## LiNbSO (Imm2)
SevenNet-l3i5 (machine-learned potential) results
volume per atom: 16 Å^3/atom